Simulation summary

* wurtzite GaN (P6_3mc), V_N-In_Ga associate, charge 0, spin 1/2, about Cs symmetry, nucleus: Ga with 3 N at 1.93 to 1.97 Å, 3.32 Å from the atom with the most spin, mean of 2 alike: r²SCAN on HSE06 geometries CQ(⁶⁹Ga) 33.4 MHz, ∫(ρ↑ − ρ↓) dV over the atom's Voronoi cell 0.124 electrons
* beta-Ga2O3, Li_Ga-Cl_O associate, charge +1, spin 1, on the Ga site with 4 O at a mean 1.84 Å and the O site with 3 Ga at a mean 1.91 Å, about Cs symmetry, nucleus: Ga with 4 O at 1.83 to 1.86 Å, 3.19 Å from the atom with the most spin, mean of 2 alike: r²SCAN on HSE06 geometries CQ(⁶⁹Ga) 17.8 MHz, ∫(ρ↑ − ρ↓) dV over the atom's Voronoi cell -0.003 electrons